| compound | space group | functional | mixing energy relative to Rb₂InGaAs₂O and Rb₂AlInAs₂O in the Cm structure [meV atom⁻¹] |
|---|---|---|---|
| Rb₄AlIn₂GaAs₄O₂ | P1 | r2SCAN | 0.776 |